Simulation summary

crystal  space group  system  method  result
ZnNi3S4  P-43m  -  DFT (PBEsol)  cell volume per atom 16 A^3/atom
SnPb₃O₆  R3  -  optPBE-vdW  bulk modulus B0 49 GPa
FeS₆F₂  P1̄  FM  DFT-LDA  largest local spin magnetic moment μ_spin 3.558 μ_B
BaSrRu₂O₆  P6₃/mmc  under an applied pressure of 6 GPa  rMS-RPBEl  DOS near EF (about ±0.4 eV) 0.552 states/eV per atom